At the r²SCAN level, GdNi3 (0001) (#166) (terminated by a half layer of Ni, with Gd beneath) shows an outer atoms move out from slab middle (Ni) of -0.23 Å.
According to r²SCAN, the (010) surface of InVO4 (Cmcm) (ending in half a plane of In over 2 O) has an outer atoms move out from slab middle (In) of -1.50 Å.
At the r²SCAN level, the (10-1) surface of HP2-SiS2 (P21/c) (ending in Si over 4 S) shows an outer atoms move out from slab middle (Si) of -0.74 Å.
At the r²SCAN level, spinel magnesium indium oxide (110) (terminated by a half layer of InO2, with MgInO2 beneath) shows an outer atoms move out from slab middle (O) of -0.05 Å and an outer atoms move out from slab middle (In) of -0.13 Å.
At the r2SCAN+U level, the (100) surface of HoFeO3 (Pnma) (ending in 2 O over Ho) shows an outer atoms move out from slab middle (O) of -0.24 Å.
According to r2SCAN+rVV10, the (100) surface of PtPb3Bi (P42/mnm) (ending in Pb over Bi and Pb) has an outer atoms move out from slab middle (Pb) of -0.21 Å.
According to r²SCAN, MnFeB2 (100) (#11) (FeB-terminated, with MnB beneath) has an outer atoms move out from slab middle (Fe) of -0.08 Å and an outer atoms move out from slab middle (B) of -0.12 Å.
At the r²SCAN level, the (001) surface of YCoAl2 (Cmcm) (ending in Al over YCo) shows an outer atoms move out from slab middle (Al) of -0.12 Å.
According to r²SCAN, FeB-type zirconium monogermanide (100) (Ge-terminated, with Zr beneath) has an outer atoms move out from slab middle (Ge) of -0.03 Å.
At the r²SCAN level, SrPd2As2 (001) (#139) (terminated by a half layer of Sr, with As beneath) shows an outer atoms move out from slab middle (Sr) of -0.30 Å.
At the r²SCAN level, La2W2Si2C (100) (#12) (terminated by a half layer of C, with La beneath) shows an outer atoms move out from slab middle (C) of -0.52 Å.
At the r2SCAN+U level, SrNiF6 (01-12) (#166) (F-terminated, with 2 F beneath) shows an outer atoms move out from slab middle (F) of -0.01 Å.
At the r²SCAN level, AlB2-type yttrium diboride (0001) (terminated by a half layer of Y, with 2 B beneath) shows an outer atoms move out from slab middle (Y) of -0.19 Å.
According to r²SCAN, a (001) slab of W3O7(PO4) (#19) (O-terminated, with WO, O, O and WO beneath) has an outer atoms move out from slab middle (O) of 0.61 Å.
At the r2SCAN+U level, double perovskite Ca2CoWO6 (010) (O-terminated, with O beneath) shows an outer atoms move out from slab middle (O) of -0.09 Å.
According to r²SCAN, ScGaO3 (11-20) (#185) (Ga3O5-terminated, with O beneath) has an outer atoms move out from slab middle (Ga) of -0.18 Å.